First-principles data

KGaTe2 (C2/c) by r²SCAN + SOC -> magnitude of the valence-band spin splitting 0.00 meV, α (VB spin splitting) 0.00 eV Å, spin splitting Δ<sub>CB</sub> 0.00 meV, spin-splitting parameter α of the conduction band 0.00 eV Å
C5H7N3OS2 (P-1) by r²SCAN + SOC -> magnitude of the valence-band spin splitting 0.00 meV, α (VB spin splitting) 0.00 eV Å, spin splitting Δ<sub>CB</sub> 0.00 meV, spin-splitting parameter α of the conduction band 0.00 eV Å
NaTlCdCl<sub>6</sub> (#163) by r²SCAN + SOC -> magnitude of the valence-band spin splitting 0.00 meV, α (VB spin splitting) 0.00 eV Å, spin splitting Δ<sub>CB</sub> 0.00 meV, spin-splitting parameter α of the conduction band 0.00 eV Å
CsAl<sub>3</sub>P<sub>6</sub>O<sub>20</sub> (#41) by r²SCAN + SOC -> magnitude of the valence-band spin splitting 0.00 meV, spin splitting Δ<sub>CB</sub> 0.00 meV
K<sub>2</sub>PtBr<sub>6</sub> (#12) by r²SCAN + SOC -> magnitude of the valence-band spin splitting 0.00 meV, α (VB spin splitting) 0.00 eV Å, spin splitting Δ<sub>CB</sub> 0.00 meV, spin-splitting parameter α of the conduction band 0.00 eV Å
C<sub>10</sub>H<sub>14</sub>N<sub>4</sub>S<sub>2</sub> (#14) by r²SCAN + SOC -> magnitude of the valence-band spin splitting 0.00 meV, α (VB spin splitting) 0.00 eV Å, spin splitting Δ<sub>CB</sub> 0.00 meV, spin-splitting parameter α of the conduction band 0.00 eV Å
BaLaGaS4 (P21/m) by r²SCAN + SOC -> magnitude of the valence-band spin splitting 0.00 meV, α (VB spin splitting) 0.00 eV Å, spin splitting Δ<sub>CB</sub> 0.00 meV, spin-splitting parameter α of the conduction band 0.00 eV Å
La2WO6 (P212121) by r²SCAN + SOC -> magnitude of the valence-band spin splitting 4 meV, spin splitting Δ<sub>CB</sub> 89 meV, spin-splitting parameter α of the conduction band 0.38 eV Å